r²SCAN+rVV10 gives Ba<sub>2</sub>MgSb<sub>2</sub> (space group Cmc2<sub>1</sub>, orthorhombic) a Mg–Sb nearest-neighbor distance of 2.89 Å and a Ba–Sb nearest-neighbor distance of 3.39 Å.